* gas-phase dissociation SiMe(SH)⁻ → SiMe⁻ + SH: ωB97M-V//ωB97X-D3(BJ) (remark: not checked against measurements) 0 K dissociation energy 3.60 eV
* trigonal Al3Pd2 (space group P-3m1), chlorine displaced off-center from the palladium lattice site: RPBE + defect scattering theory (remark: not checked against measurements) Δρ0,avg/c in the dilute limit 25.9 μΩ cm per at.%
* *Co(PF3) → *Co + *PF3 on Co(0001): r2SCAN+rVV10//rev-vdW-DF2 (remark: the same calculation in rev-vdW-DF2 missed its lab check; a bond is so stretched that an adsorbate may be little more than its pieces; a ligand is bound by another atom than usual; no saddle, as the path falls straight to the products; the top lies below the separated reactants or products) proposed-path barrier height above the adsorbed initial state -0.02 eV
* Si2CN4 (space group Aea2), Al on C's site: r2SCAN with HSE06 band edges (remark: a further charge may be stable; this method missed its lab check) highest stable defect charge state 3 e, minimum stable charge state -1 e
* ZrO2 (polar orthorhombic, No. 29) doped with In and Ta on 12.5% and 12.5% of the cation sites respectively, fully relaxed, single Zr24In4Ta4O64 SQS: PBEsol (remark: not checked against measurements) mean electronic dielectric constant 5.55
* beta-Si3N4, P_Si–C_Si center, minimum-energy configuration at every charge state: r2SCAN (remark: not checked against measurements) lowest eigenvalue of the elastic dipole tensor in charge state +1, with the Fermi level at the VBM (positive for lattice expansion) -24.6 eV, middle eigenvalue of the elastic dipole tensor, charge state +1, EF at the valence band maximum (positive for lattice expansion) -14.0 eV, P1 in the +1 charge state for EF = Ev (elastic dipole principal values ordered P1 ≥ P2 ≥ P3, positive for dilatation of the crystal) 0.4 eV
* (100)-(2×1) Si0.5Ge0.5 with a single H on each dimer atom, after trading 0.8 H per nm² for Br, surface area of 1.23 nm² per cell: r2SCAN+rVV10 (remark: one random arrangement of the alloy) mean Bader charge of added Br bonded to 1 Si -0.70 e, mean length of the Br-Si bonds formed by added Br with Si coordination number 1 2.253 Å
* gaseous Zr(NH2)(NMe2), name: amido(dimethylamido)zirconium: binary-encounter-Bethe (BEB) theory on Hartree-Fock orbitals with an ωB97M-V threshold (remark: not checked against measurements; its ionization threshold is unsure; Hartree-Fock's electronic state may differ from DFT's; a ground state's spin is unsure; spin-contaminated) electron-impact ionization rate constant (Maxwellian EEDF, Te = 2 eV) 2.4e-15 m³/s, electron-impact ionization rate constant (Maxwellian EEDF, Te = 3 eV) 9.7e-15 m³/s, electron-impact ionization rate constant (Maxwellian EEDF, Te = 5 eV) 3.8e-14 m³/s, electron-impact ionization rate constant (Maxwellian EEDF, Te = 10 eV) 1.4e-13 m³/s
* SrPdSn3 (space group I4mm), r2SCAN structure: r2SCAN + Boltzmann transport with a constant mean free path (remark: this method missed its lab check; the bands' parts of the mean Hall coefficient nearly cancel, so unequal scattering could change even its sign) nH(295 K) from the magnitude of the mean Hall coefficient 6.75 ×10²² cm⁻³, Hall mobility per nanometre of carrier mean free path (T = 295 K) 0.483 cm2/V·s
* gas-phase dissociative ionization e⁻ + Me2C=CH2 → CH3C(CH2)2 + H⁺ + 2 e⁻, parent molecule: isobutene: ωB97M-V//ωB97X-D3(BJ) minimum energy thermochemically required for the reaction at 0 K 17.22 eV
* regular Si–O bond near the interface between amorphous SiO2 and amorphous La2O3 on top of it, 2.7 Å into the amorphous SiO2 from interface 1, total charge 0, reaction: Si-O + H2O → Si-OH + H-O: HISS (remark: one path at one site in one model; more than one step, with one saddle converged; not checked against measurements) energy of the transition state with respect to the neutral site plus free H2O 0.93 eV
* (0001)-oriented 4H-SiC bearing a single OH on every first-layer Si, following ligand exchange of OH for F at an areal density of 12.2 × 10¹⁴ cm⁻², reaction OH(surface) + HF(g) → F(surface) + H2O(g), surface area of 0.98 nm² per cell: RPBE//r2SCAN+rVV10 (remark: r2SCAN+rVV10 missed its lab check on metals; a rebuilt layer, which a real surface needn't reach; on the hexagonally stacked one of this polytype's two terraces; the starting surface has a lower form) cumulative average reaction energy up to this coverage, starting from zero -0.35 eV, mean reaction energy between 9.2 nm⁻² and this coverage -0.31 eV
* reaction Al(iPr-amd)(CH3)* → Al(iPr-amd)* + CH3* on Al/Ni-terminated NiAl(110), iPr-amd: N,N'-diisopropylacetamidinate: RPBE//rev-vdW-DF2 (remark: this method puts whole depositions too far uphill) ΔE of reaction with adsorbates at infinite separation 0.05 eV
* reaction Ru(tmm)(CO)3* + O* → Ru(CO)3* + CH2C(CH2)CH2O* on Ru(0001), tmm: trimethylenemethane: harmonic transition-state theory on optB88-vdW//rev-vdW-DF2 (remark: the same calculation in rev-vdW-DF2 missed its lab check on barriers; DFT didn't follow the whole path) log10 of the forward reaction rate per site in s⁻¹ at unit coverages and 200 °C -6.2, log10 of the forward reaction rate per site in s⁻¹ at unit coverages and 300 °C -2.8, log10 of the forward reaction rate per site in s⁻¹ at unit coverages and 400 °C -0.4, log10 kb (s⁻¹ per site, unit coverages) at 300 °C -0.9
* reaction Ir(MeCp)(chd)(g) + 12 (CH3)2NNH2(g) → Ir(s) + 12 CH3NCH2(g) + 12 HCN(g) + 39/2 H2(g), chd: 1,3-cyclohexadiene: rev-vdW-DF2 (remark: this method missed its lab check, putting depositions too far uphill) ΔEel for the reaction 21.53 eV, Gibbs free energy change at 200 °C for gaseous reactants and products each at 1 bar -5.54 eV, Gibbs free energy change at 300 °C for gaseous reactants and products each at 1 bar -9.99 eV, Gibbs free energy change at 400 °C for gaseous reactants and products each at 1 bar -14.50 eV
* Si4O5N2 on Si(001), Si dangling bond (backed by three Si, a model of the Pb1 centre) near the interface, 1.0 Å into the Si from interface 2, total charge 0, reaction: Si-H + H2O → Si-OH + H2: r2SCAN+rVV10 (remark: one path at one site in one model; the bonds that change differ from those named; the products have a lower arrangement; not checked against measurements) relative energy of the final state (zero = neutral passivated site alone + H2O gas) 0.13 eV
* monoclinic ZnGaInO4 (space group P2/m), V_O–Si_Ga center, row-ordered Ga/Zn, charge state +1, at the O site coordinated by 2 Ga (1.88–2.15 Å) and 2 Zn (1.97 Å): r2SCAN (remark: the vacancy's electrons may be shared out unevenly) average net Bader charge of 2 oxygen atoms at a distance of 1.7 Å from the defect centre -1.50 e, atoms-in-molecules (AIM) charge of one oxygen atom 1.8 Å from the defect's center -1.50 e, atoms-in-molecules (AIM) charge of one gallium atom 2.3 Å from the defect's center 1.26 e, atoms-in-molecules (AIM) charge of one zinc atom 2.3 Å from the defect's center 1.03 e, atoms-in-molecules (AIM) charge of one zinc atom 2.4 Å from the defect's center 1.04 e, atoms-in-molecules (AIM) charge of one oxygen atom 2.9 Å from the defect's center -1.50 e
* silicon (100) surface in the 2×1 reconstruction with one fluorine atom at each end of every dimer, etch step (*Si)2(*SiF)Si• + HCl(g) → (*Si)2(*SiF)SiCl + H(g) (the dangling bond taking Cl from HCl), simulation cell of 1.18 nm²: HSE06-D3(BJ)//r2SCAN+rVV10 (remark: this method missed its lab check on barriers; semilocal DFT tends to lower or remove radicals' barriers) activation energy Ea with respect to the adsorbed reactant state 1.01 eV, E(TS) − E(separated reactants) 0.71 eV, reverse barrier height measured from the adsorbed product state 0.35 eV, overall activation energy (maximum energy rise from any state to any later state, desorption included) 1.01 eV
* vacuum-separated HfO2 (-111) slab containing 3 cation layers and constructed from the monoclinic structure (space group P21/c), with 4 adsorbed H2O per face in a 44 Å² surface unit cell: HSE06 on r2SCAN+rVV10 geometries (remark: this method missed its lab check; some molecules are loosely bound and turn easily; sensitive to the arrangement of H; the k-mesh can miss a band edge) ionization energy (IE) from the bulk VBM to the higher of the two faces' vacuum levels 6.19 eV, ionisation energy from the bulk band edge (face with the lower vacuum level) 6.15 eV
* TiO2 (anatase, (101) surface, no adsorbates), ordered monolayer of the carboxylic acid C7H6O2 (R-COOH → RCOO* + H*, R = phenyl, H* on a surface anion), 2.58 molecules/nm², 1 per cell: rev-vdW-DF2 (remark: this kind of calculation missed its lab check; such changes were mostly too negative) ΔWF upon coating (vacuum-level offset, band bending not included) -1.47 eV
* rhombohedral TiZrPb2O6 (space group R3m), Al_Ti defect, μi = μi(pure element) for every species: rev-vdW-DF2 with HSE06 band edges (remark: not checked against measurements) ΔHf (EF = E_VBM + Eg/2) 1.18 eV, energetically most favorable charge state, Fermi level halfway between VBM and CBM -1 e
* amorphous SiO2 with 4.1 OH/nm², reaction O-H* + Ru(acac)2(CO)2 → O-Ru(acac)(CO)2* + Hacac (Ru(acac)2(CO)2 = bis(acetylacetonato)dicarbonylruthenium) at a full inhibitor layer of acetic acid (bound by AcOH + OH* → C2H3O2* + H2O; 3.4 per nm²), A = 1.45 nm² per cell: r2SCAN+rVV10 (remark: not checked against measurements; crowded by its periodic images; from a constrained structure, not a true saddle; one patch of a glass that a learned potential made; other bonds change too; the slab has a lower form) reaction barrier from the adsorbed state 2.28 eV
* amorphous In-Ga oxide (In:Ga = 1:1), O atom (neighbours Ga at 1.82 Å (which has 4 O), In at 2.04 Å (4 O), In at 2.16 Å (5 O)), defect-free, quenched sample 2, rearranged to a lower form, 1 eV broadening, energy scale calibrated to ZnO's measured peak: r2SCAN with a full core hole (remark: such values missed their lab check; a learned potential made the glass) onset energy of the oxygen K-edge NEXAFS spectrum at the 0.25 Mb level 532.19 eV, centroid energy of the O K-edge absorption spectrum between 528 and 548 eV 538.34 eV, oxygen K-edge absorption peak energy (1st of 3 peaks) 534.7 eV, position of the 2nd of 3 oxygen K-edge absorption peaks 537.5 eV, O K-edge absorption peak energy (3rd of 3 peaks) 543.0 eV
* B1 MgO, O_i defect, charge -1, spin 1/2, about D3d symmetry, nucleus: Mg with 6 O at 2.11 to 2.17 Å, 2.63 Å from the atom with the most spin, mean of 2 alike: PBEsol on HSE06 geometries (remark: this charge is never the stable one; the isotropic part lacks core polarization) ²⁵Mg isotropic hyperfine coupling constant 0.23 MHz, ²⁵Mg axial hyperfine parameter b (A∥ = a + 2b) -0.24 MHz
* clean (111) surface of rhodium, N atom (in C8H24N4Ta; bonded to 2 C and Ta; N-C 1.44 to 1.46 Å, N-Ta 2.04 Å) of reacted Ta(NMe2)5 (split into C8H24N4Ta (on Rh) and C2H6N (on Rh)), 1.01 nm⁻² coverage: r2SCAN on r2SCAN+rVV10 geometries (remark: other products may be lower) ground-state q_Bader(N) -1.22 e, Bader charge on core-ionised N, counting the hole's positive charge -1.18 e, change in adsorbate Bader electron population from the ground state to the core-hole state (overestimates electron transfer) 0.76
* HfCl4 adsorbed on θ-TaN(0001), with a full layer of NH in the places of the next N, coverage 1.12 per nm², intact: r2SCAN+rVV10 (remark: an idealized termination) q_ads (Bader, net) -0.19 e, ΔWF on adsorption 3.34 eV
* monoclinic Ga2O3, V_O defect, charge 0, on the O site with 3 Ga at 1.84 to 1.94 Å, atom: Ga with 5 O at 1.90 to 2.03 Å, 2.1 Å from the defect: r2SCAN ΔSCF (remark: such values missed their lab check, which had only other elements) ΔEB(Ga 2p) relative to the same site in the perfect lattice 0.29 eV, Ga 2p binding energy minus its site-averaged value in the defect-free lattice 0.25 eV, initial-state contribution to the Ga 2p core-level shift relative to the same site in the perfect crystal 0.53 eV, core-hole screening component of the gallium 2p XPS chemical shift vs. the same crystallographic site in the defect-free crystal -0.24 eV
* fcc ScH2, r2SCAN-relaxed structure: LAK + Boltzmann transport with a constant mean free path (remark: the same calculation in r2SCAN missed its lab check) 295 K ordinary Hall coeff. (low field, − for electrons, + for holes) 0.140 ×10⁻¹⁰ m³/C
* clean (110) surface of tungsten, C atom (bonded to 3 F and C; C-F 1.33 to 1.39 Å, C-C 1.50 Å) of intact adsorbed hexafluoroacetylacetone (enol), 0.88 nm⁻² coverage: r2SCAN on r2SCAN+rVV10 geometries ground-state q_Bader(C) 1.78 e, Bader charge on core-ionised C, counting the hole's positive charge 0.78 e, change in adsorbate Bader electron population from the ground state to the core-hole state (overestimates electron transfer) 0.72
* Cl-terminated Ge(001)-(2×1), reaction SiCl2(g) + Cl* → SiCl3* (insertion in a surface bond) at a surface Ge atom, A = 2.56 nm² per surface cell: transition-state theory on RPBE//r2SCAN+rVV10 (remark: not checked against measurements) decadic logarithm of the rate per available site in 1/s, from the gas phase over the barrier, at 1 Torr and 300 °C -5.3, decadic logarithm of the rate per available site in 1/s, from the gas phase over the barrier, at 1 Torr and 400 °C -4.3, decadic logarithm of the rate per available site in 1/s, from the gas phase over the barrier, at 1 Torr and 500 °C -3.6
* polar orthorhombic (Pca21) Hf0.5Zr0.5O2 with Lu on 6.25% of the cation sites and compensating vacancies on 1.56% of the O sites, stress-free, one quasi-random Hf15Zr15Lu2O63 cell, uniform polarization reversal through the tetragonal structure: HSE06 on r2SCAN+rVV10 geometries (remark: not checked against measurements) ferroelectric switching barrier 44.3 meV per formula unit
* SiF4 adsorbed on bare monoclinic ZrO2(-111), coverage 0.75 per nm², reacted: split into SiF3 (on O and Zr) and F (on Zr), 1 Si-F bond opened: ωB97M-V//r2SCAN+rVV10 (remark: not checked against measurements; other products may be lower) reactive chemisorption energy, gas-phase reference (negative = exothermic) -2.46 eV